Calculated properties

[r2SCAN+D3(BJ)] Ga4Al2P3As3 (P3m1): hole effective mass (harmonic mean over directions) = 0.262 m_e